Computed values

Calculations on an O atom (bonded to 3 In; 3.28 Å from the defect) at an O vacancy holding one H (charge +1; as H on metal; the missing O was bonded to 2 In and 1 Ga; nearest metals Ga at 1.9 Å, In at 2.1 Å, In at 2.5 Å, Ga at 3.5 Å and In at 3.5 Å) in a-InGaZnO4 (cooling rate 270 K/ps) with r2SCAN (remark: such values missed their lab check; a learned potential made the glass) yield a quadrupole coupling C_Q of ¹⁷O of 4.13 MHz and a field-gradient asymmetry η of 0.57.